When an O vacancy with added H and F near the interface of amorphous Al₂O₃ on amorphous SiO₂ (1.2 Å into the a-Al₂O₃ from interface 1) is calculated with hybrid DFT (HSE06) (remark: one site in one model; a nearby site is lower; a lower state of another sort isn't counted; includes a wider rearrangement of the stack; a lower structure may be missing; not checked against measurements), the fixed-charge (q = +2) binding energy relative to free H and F atoms, positive if bound is 8.13 eV, the atomic binding energy of H plus F (positive if bound), E_F at the VBM of amorphous Al₂O₃ is 8.13 eV and the dissociation energy into a free H atom plus a free F atom, Fermi level at midgap of amorphous Al₂O₃ is 8.40 eV.

We ran HISS on an O vacancy with added H and F near the interface of amorphous Al2O3 on β-Ga2O3(-201) (1.1 Å into the amorphous Al2O3 from interface 1) (remark: one site in one model; its depth differs with its charge; not checked against measurements) and found that its binding energy (positive if bound) relative to a free H atom and a free F atom (Fermi level at the CBM of β-Ga2O3) is 7.36 eV.